Simulation summary

* WMoRh2 in Pmm2, neutral Rh-on-Mo antisite, 32-atom cell: r²SCAN electronic DOS in a window of about ±0.4 eV centered on the Fermi energy 0.695 states/eV per atom
* Mg9Si5 in P63/m, Ir substituting for Si (site 1 of 3), 1 in 10: HSE electronic DOS in a window of about ±0.4 eV centered on the Fermi energy 0.217 states/eV per atom
* In$_4$N$_2$PAs in P3m1, neutral indium vacancy (next to 3 N), 32-atom cell: MGGAC electronic DOS in a window of about ±0.4 eV centered on the Fermi energy 0.296 states/eV per atom
* AgInSn$_2$ in P4/mmm, lead-for-silver substitution, 1 in 9: HSE electronic DOS in a window of about ±0.4 eV centered on the Fermi energy 0.373 states/eV per atom
* Ni$_3$Zn$_2$B in C2/m, phosphorus-for-boron substitution, 1 in 6: WC electronic DOS in a window of about ±0.4 eV centered on the Fermi energy 0.417 states/eV per atom
* Zr$_6$CoSe$_2$ in P31m, neutral zirconium vacancy (14-fold site), 27-atom cell: r²SCAN electronic DOS in a window of about ±0.4 eV centered on the Fermi energy 0.721 states/eV per atom
* AgCd in Pm$\bar{3}$m: rSCAN electronic DOS in a window of about ±0.4 eV centered on the Fermi energy 0.248 states/eV per atom
* Hf2IrAl8 in P4/mmm, neutral Al-on-Hf antisite, 33-atom cell: r²SCAN electronic DOS in a window of about ±0.4 eV centered on the Fermi energy 0.339 states/eV per atom